With DFT-HSE06, we obtain for TbMnSb2 in P4/nmm (+2.4% biaxial strain in the (001) plane, other dimensions held) a theoretical band gap of 0.00 eV.
With PBEsol+SOC, we obtain for Cs2WBr4I2 in I4/mmm a theoretical band gap of 0.00 eV.
Calculations on triclinic ZnIn3AsSe4 in No. 1 with PBE0 yield a theoretical band gap of 2.33 eV.
With GW (G₀W₀@HSE06), we obtain for Pb2CdS2Se in Imm2 (+0.75% shear strain between [001] and [100]) a theoretical band gap of 1.27 eV.
With DFT-r2SCAN, we obtain for trigonal SrTiV2O8 in No. 164 a theoretical band gap of 2.66 eV.
With GW (G₀W₀@r2SCAN), we obtain for orthorhombic GeSiCSn in No. 24 a theoretical band gap of 0.86 eV.
With DFT-HSE06, we obtain for monoclinic Mg4ZnCdO6 in No. 5 (under uniaxial strain of +1% in the [010] direction) a theoretical band gap of 3.65 eV.
With GAM, we obtain for monoclinic ordered In0.4Ga0.6P0.8Sb0.2 in No. 8 (under uniaxial strain of -2.4% in the [010] direction) a theoretical band gap of 0.87 eV.
With GW (G₀W₀@r2SCAN), we obtain for monoclinic In2AlP2As in No. 8 a theoretical band gap of 1.78 eV.
With DFT-HSE06, we obtain for Ge6S3Se2Te in Cm (+2.4% biaxial strain in the (001) plane, other dimensions held) a theoretical band gap of 0.56 eV.
With HISS, we obtain for rhombohedral Y3Sc3Al2N8 in No. 160 ([1-100] axis strained by +1.5%, remaining dimensions unchanged) a theoretical band gap of 1.60 eV.
Calculations on GeCl3 in R-3 (at 2 GPa) with evGW0@r2SCAN yield a theoretical band gap of 6.84 eV.
Calculations on beta-quartz SiO2 (under uniaxial strain of -2.4% in the [0001] direction) with evGW@r2SCAN yield a theoretical band gap of 9.78 eV. Experiment gives unstrained SiO2 (phase not stated) a band gap of 9.0 eV (300 K).
Calculations on cubic ordered K0.5Rb0.5UO3 in No. 225 with sX-LDA yield a theoretical band gap of 3.52 eV.
Calculations on rhombohedral CdHg3Zn3Te7 in No. 160 with BLYP+D3(BJ) (remark: doubtful: the gap is so narrow that the bands may be crossed or inverted) yield a theoretical band gap of 0.03 eV.
Calculations on trigonal ZrMo3V2N6 in No. 156 with vdW-DF2 yield a theoretical band gap of 0.00 eV.
With DFT-PBEsol, we obtain for tetragonal Cs2BaCdAs2 in No. 115 (remark: doubtful: the gap is so narrow that the bands may be crossed or inverted) a theoretical band gap of 0.07 eV.
With DFT-HSE06, we obtain for tetragonal ordered YSc0.5Ga0.5N2 in No. 119 a theoretical band gap of 1.69 eV.
With rev-vdW-DF2, we obtain for monoclinic ordered SbGaS0.5Se2.5 in No. 8 (under uniaxial strain of -1.5% in the [001] direction) a theoretical band gap of 0.00 eV.
With r2SCAN0, we obtain for trigonal S in No. 154 (at 0.5 GPa) a theoretical band gap of 4.13 eV. In experiments on S (orthorhombic, Fddd) at ambient pressure, the band gap is 2.6 eV.
With DFT (LDA), we obtain for tetragonal IrPt in No. 141 (in the IrCo lattice) a theoretical band gap of 0.00 eV.
With rev-vdW-DF2, we obtain for triclinic C6H10Cl4N4Pt in No. 2 (at 0.5 GPa) a theoretical band gap of 2.22 eV.
Calculations on tetragonal BaInAlO4 in No. 107 with DFT-r2SCAN yield a theoretical band gap of 1.63 eV.
With DSH, we obtain for hexagonal ordered NaSe0.5S0.5 in No. 186 (ε_biax = +1.6% in the (10-10) plane, all other strains zero) a theoretical band gap of 2.51 eV.